First-principles data

Pd4Cu3Si in I4/mmm was studied in DFT-r2SCAN, where its ⟨V_Bader⟩(Pd) equals 15.4 Å³, its ⟨V_Bader⟩(Cu) equals 10.8 Å³ and its ⟨V_Bader⟩(Si) equals 11.2 Å³.
Within DFT-r2SCAN, orthorhombic NpNiSn in Pnma is found to have a ⟨V_Bader⟩(Np) of 22.6 Å³, a ⟨V_Bader⟩(Ni) of 16.6 Å³ and a ⟨V_Bader⟩(Sn) of 23.4 Å³.
rhombohedral Sc3Ni8Zn in R3m was studied in DFT-r2SCAN, where its ⟨V_Bader⟩(Sc) equals 10.4 Å³, its ⟨V_Bader⟩(Ni) equals 13.8 Å³ and its ⟨V_Bader⟩(Zn) equals 13.9 Å³.
Within r²SCAN+rVV10, wurtzite gallium antimonide in P63mc is found to have a ⟨V_Bader⟩(Ga) of 20.5 Å³ and a ⟨V_Bader⟩(Sb) of 36.3 Å³.
Within DFT-r2SCAN, orthorhombic Ca2Pd2ZnGa in Ibam is found to have a ⟨V_Bader⟩(Ca) of 15.3 Å³, a ⟨V_Bader⟩(Pd) of 31.8 Å³, a ⟨V_Bader⟩(Zn) of 16.0 Å³ and a ⟨V_Bader⟩(Ga) of 16.6 Å³.
Within DFT-r2SCAN, Nd(SO4)(OH) in P21/c is found to have a ⟨V_Bader⟩(Nd) of 15.9 Å³, a ⟨V_Bader⟩(H) of 2.3 Å³, a ⟨V_Bader⟩(S) of 3.3 Å³ and a ⟨V_Bader⟩(O) of 14.1 Å³.
tetragonal Sr2Pd3BiSb4 in P-4m2 was studied in r²SCAN+rVV10, where its ⟨V_Bader⟩(Sr) equals 20.3 Å³, its ⟨V_Bader⟩(Pd) equals 23.5 Å³, its ⟨V_Bader⟩(Bi) equals 28.0 Å³ and its ⟨V_Bader⟩(Sb) equals 29.2 Å³.
K2NaCaCl5 in Cmc21 was studied in r²SCAN+rVV10, where its ⟨V_Bader⟩(K) equals 21.3 Å³, its ⟨V_Bader⟩(Na) equals 9.4 Å³, its ⟨V_Bader⟩(Ca) equals 13.2 Å³ and its ⟨V_Bader⟩(Cl) equals 35.8 Å³.
Within r²SCAN+rVV10, trigonal ordered PbI1.5Cl0.5 in P-3m1 is found to have a ⟨V_Bader⟩(Pb) of 26.3 Å³, a ⟨V_Bader⟩(I) of 50.3 Å³ and a ⟨V_Bader⟩(Cl) of 36.3 Å³.
trigonal LaYPt2Si2 in P-3m1 was studied in DFT-r2SCAN, where its ⟨V_Bader⟩(La) equals 21.7 Å³, its ⟨V_Bader⟩(Y) equals 14.9 Å³, its ⟨V_Bader⟩(Pt) equals 27.9 Å³ and its ⟨V_Bader⟩(Si) equals 17.4 Å³.
orthorhombic Li3AuS2 in Ibam was studied in DFT-r2SCAN, where its ⟨V_Bader⟩(Li) equals 3.6 Å³, its ⟨V_Bader⟩(Au) equals 27.2 Å³ and its ⟨V_Bader⟩(S) equals 32.2 Å³.
Within DFT-r2SCAN, orthorhombic BaAg3Ga in Fmm2 is found to have a ⟨V_Bader⟩(Ba) of 27.1 Å³, a ⟨V_Bader⟩(Ag) of 24.4 Å³ and a ⟨V_Bader⟩(Ga) of 20.2 Å³.
Within r²SCAN+rVV10, C8H10N2 in P21/c is found to have a ⟨V_Bader⟩(C) of 8.2 Å³, a ⟨V_Bader⟩(H) of 6.1 Å³ and a ⟨V_Bader⟩(N) of 21.8 Å³.
Within r²SCAN+U, cubic AcMn3Ga4O12 in Im-3 is found to have a ⟨V_Bader⟩(Mn) of 8.9 Å³, a ⟨V_Bader⟩(Ga) of 6.9 Å³, a ⟨V_Bader⟩(Ac) of 17.6 Å³ and a ⟨V_Bader⟩(O) of 11.3 Å³.
TiNb2C2 in C2/c was studied in DFT-r2SCAN, where its ⟨V_Bader⟩(Ti) equals 9.9 Å³, its ⟨V_Bader⟩(Nb) equals 15.1 Å³ and its ⟨V_Bader⟩(C) equals 12.2 Å³.
monoclinic C10H9BrClNO2 in P21 was studied in r²SCAN+rVV10, where its ⟨V_Bader⟩(C) equals 8.9 Å³, its ⟨V_Bader⟩(H) equals 5.5 Å³, its ⟨V_Bader⟩(O) equals 16.2 Å³, its ⟨V_Bader⟩(N) equals 13.6 Å³, its ⟨V_Bader⟩(Br) equals 34.6 Å³ and its ⟨V_Bader⟩(Cl) equals 28.7 Å³.
Within DFT-r2SCAN, monoclinic Y2GaGe in P21/m is found to have a ⟨V_Bader⟩(Y) of 17.5 Å³, a ⟨V_Bader⟩(Ga) of 27.9 Å³ and a ⟨V_Bader⟩(Ge) of 29.9 Å³.
CaScAsO in Pmma was studied in DFT-r2SCAN, where its ⟨V_Bader⟩(Ca) equals 14.6 Å³, its ⟨V_Bader⟩(Sc) equals 10.4 Å³, its ⟨V_Bader⟩(As) equals 41.0 Å³ and its ⟨V_Bader⟩(O) equals 16.5 Å³.
Within r²SCAN+rVV10, orthorhombic Cu2HgSnSe4 in Pmn21 is found to have a ⟨V_Bader⟩(Cu) of 15.3 Å³, a ⟨V_Bader⟩(Hg) of 26.2 Å³, a ⟨V_Bader⟩(Sn) of 21.9 Å³ and a ⟨V_Bader⟩(Se) of 28.9 Å³.
triclinic C22H22N2O6 in P-1 was studied in r²SCAN+rVV10, where its ⟨V_Bader⟩(C) equals 8.9 Å³, its ⟨V_Bader⟩(H) equals 5.5 Å³, its ⟨V_Bader⟩(O) equals 17.6 Å³ and its ⟨V_Bader⟩(N) equals 13.2 Å³.
Within DFT-r2SCAN, monoclinic Li3Pb2US6 in C2/m is found to have a ⟨V_Bader⟩(Li) of 4.2 Å³, a ⟨V_Bader⟩(Pb) of 24.1 Å³, a ⟨V_Bader⟩(U) of 18.2 Å³ and a ⟨V_Bader⟩(S) of 31.9 Å³.
tetragonal NiPd2Zn4 in I4/mmm was studied in DFT-r2SCAN, where its ⟨V_Bader⟩(Ni) equals 13.6 Å³, its ⟨V_Bader⟩(Pd) equals 16.8 Å³ and its ⟨V_Bader⟩(Zn) equals 13.2 Å³.
orthorhombic LaYPt2Ge4 in Immm was studied in DFT-r2SCAN, where its ⟨V_Bader⟩(La) equals 22.3 Å³, its ⟨V_Bader⟩(Y) equals 14.8 Å³, its ⟨V_Bader⟩(Pt) equals 23.2 Å³ and its ⟨V_Bader⟩(Ge) equals 19.2 Å³.
monoclinic Nb3BrCl7 in Cm was studied in r²SCAN+rVV10, where its ⟨V_Bader⟩(Nb) equals 13.3 Å³, its ⟨V_Bader⟩(Br) equals 27.2 Å³ and its ⟨V_Bader⟩(Cl) equals 26.4 Å³.